Calculated properties

r²SCAN predicts that S substituting for Co at the coincidence interface of Si-terminated CoSi2(111) with N-terminated wurtzite AlN(000-1) (substitutional solute on the Co sublattice at 1.5 Å from the interfacial plane, 1.10 nm² per solute, 9:13 supercell matching, rotation 13.9°, in-plane strain in AlN of 0.7% and 0.7%) (remark: not checked against measurements; an idealized interface, with no sites tried inside the AlN) has an E_seg vs. substitutional solute in bulk CoSi2 (E_seg < 0: segregation favored) of 0.19 eV. r²SCAN predicts that Ti substituting for Si at the coincidence interface of Si-terminated CoSi2(111) with Ru(0001) (substituting for Si 1.0 Å from the interface plane, one solute atom per 0.86 nm², matched at 7:13 surface cells, rotated by 5.2°, Ru strained by 2% and 2%) (remark: not checked against measurements; an idealized interface, with no sites tried inside the Ru) has an E_seg vs. substitutional solute in bulk CoSi2 (E_seg < 0: segregation favored) of 0.61 eV.